First-principles data

r2SCAN shifted to the HSE06 gap run on NaMg4As3 [R-3m] finished: long-wavelength refractive index = 2.75, clamped-ion dielectric permittivity ε(∞) = 7.55, refractive index n (λ = 589 nm) = 3.09, Δn (long-wavelength limit) = 0.095, 589 nm birefringence = 0.196, E_onset (direct absorption, α = 1/μm) = 1.81 eV
r2SCAN run on TiMoSn [I4/mmm] finished: ΔE_f = -0.15 eV per atom